Computed values

Task: estimate the r2SCAN+D3(BJ) result for a N-on-S substitution (NS) in ISSb (space group #12) (1 in every 12 substituted).
Answer: theoretical largest gap near E$_{F}$ 1.729 eV and theoretical E$_{gap}$ (HOMO-LUMO) 0.000 eV
In experiments on undoped ISSb (phase not stated), the band gap is 1.84 eV (indirect, microrods).

Task: estimate the PBEsol result for Ag$_{3}$GeSi$_{2}$Y$_{3}$ (space group #189).
Answer: theoretical bandgap 0.00 eV